Simulation summary

Within CCSD(T)//PBE0-D3(BJ), the gas-phase reaction GaH2(OMe) → GaH + MeOH (remark: not checked against measurements) is found to have an enthalpy of activation at 298 K (one step) of 233.5 kJ mol⁻¹.
H_i point defect near the interface of a-Al2O3 on a-InGaZnO4 (1.7 Å into the amorphous InGaZnO4 from interface 2, bonded to 1 O at charge +1, bonded to 1 In at charge -1) was studied in DFT-HSE06 (remark: one site in one model; one charge is only metastable; the glass itself may hold the carrier; this method missed its lab check; includes rebonding), where its ΔQ (+1/-1) equals 20.9 amu^½ Å.
Li migration by the interstitial mechanism in HfN [Fm-3m] was studied in DFT-r2SCAN, where its q_Bader(Li) at the transition state equals 0.77 e, its m_Li at the TS equals 0.0 μ_B, its relaxation volume at the saddle point equals 10.3 Å^3, its minimum Li-N distance at the transition state equals 1.71 Å and its minimum Li-Hf distance at the transition state equals 2.03 Å.
A neutral Ni vacancy in Ni [Fm-3m] (ferromagnetic) was studied in r²SCAN on rescaled RPBE geometries (remark: not checked against measurements; this functional tends to overestimate metals' moments), where its ΔEf equals 1.52 eV. In the lab, Ni (fcc, Fm-3m) shows a vacancy formation energy of 1.58 eV.
Arsenic incorporated on the nitrogen sublattice (As_{N}) in beta-N4Si3 (charge +2, on the N site with 3 Si at 1.73 Å, atom: As with 1 N at 2.05 Å and 3 Si at 2.24 Å, part of the defect) was studied in HSE06 ΔSCF on r²SCAN geometries (remark: such values missed their lab check), where its As 3d binding energy minus that of arsenic substituting for silicon in charge state +1 equals -2.04 eV.
Zn0.67Mg0.33O in the flat-layer P6_3/mmc-type hexagonal structure (planarity imposed), cation sites 2.08% occupied by Ti and 2.08% vacant for charge neutrality (stress-free, one quasi-random Zn30Mg16TiO48 cell) was studied in r²SCAN+rVV10, where its volume per cation equals 22.19 Å^3 and its ratio of the c to the a lattice parameter equals 1.258.
the reaction Co(tmeda)* → Co(CH3N(CH3)CH2CHN(CH3)CH3)* + H* on Al/Co-terminated CoAl(110) (tmeda: tetramethylethylenediamine) was studied in rev-vdW-DF2 (remark: this method puts whole depositions too far uphill), where its ΔEr (each adsorbed species calculated separately) equals 0.14 eV.
An O atom (neighbours Ga at 1.96 Å (which has 4 O), In at 2.21 Å (5 O), In at 2.21 Å (5 O), In at 2.23 Å (6 O)) in InGaZnO4 in a low-density amorphous state at 5.53 g/cm³ (defect-free, quenched sample 8) was studied in r²SCAN ΔSCF (remark: not checked against measurements; a learned potential made the glass), where its core-electron binding energy shift ΔCEBE of O 1s from the O mean in the defect-free film equals 0.38 eV.
Within DFT-r2SCAN, an O atom (bonded to 2 In and 1 Ga; 3.17 Å from the defect) at interstitial H (charge +1; as a hydroxyl; nearest metals In at 2.6 Å, Ga at 2.8 Å, In at 2.8 Å, Ga at 3.0 Å and Ga at 3.0 Å) in amorphous oxide of In and Ga in the atomic ratio 1:1 (remark: such values missed their lab check; a learned potential made the glass) is found to have a C_Q (e²qQ/h) of ¹⁷O of 4.29 MHz and an EFG tensor asymmetry of 0.76.
Within DFT-r2SCAN, a Ge dangling bond (backed by two Ge and one O) near the interface of GeO2 on Ge(001) (0.8 Å into the Ge from interface 1) (remark: one site in one model; the same calculation in HSE06 failed its lab check on Si and SiC) is found to have a Fermi energy relative to the Ge VBM at which charge states 0 and -1 are equally stable of 0.05 eV.
Si–C bond cleavage by HF in the low-k organosilicate cluster model Si(OH)F2-CH3 in aqueous solution (3 further explicit waters, etchant at 1 mol/L, associative path) was studied in DLPNO-CCSD(T)/CBS//B3LYP-D4 plus ωB97M-V/SMD solvation (remark: this method missed its lab check), where its Gibbs energy change ΔG for forming the prereaction complex from the separated reactants at 25 °C equals 27.2 kJ mol⁻¹, its G(TS1) − ΣG(isolated reactants) at 25 °C (Si–F bond formation and 2 H transfers) equals 62.7 kJ mol⁻¹, its ΔG(separated reactants → intermediate adduct) at 25 °C equals 26.1 kJ mol⁻¹, its relative Gibbs energy of TS2 at 25 °C (Si-C cleavage and 2 H transfers, separated reactants = 0) equals 156.2 kJ mol⁻¹ and its G(product complex) − G(separated reactants) at 25 °C equals -56.8 kJ mol⁻¹.
the gas-phase addition MoO2(acac)2 + H2 → MoH(O)(acac)2(OH) (acac: acetylacetonate) was studied in ωB97M-V//ωB97X-D3(BJ) (remark: not checked against measurements), where its 298 K activation enthalpy for the singlet channel measured from the separated-reactant asymptote equals 214.8 kJ mol⁻¹.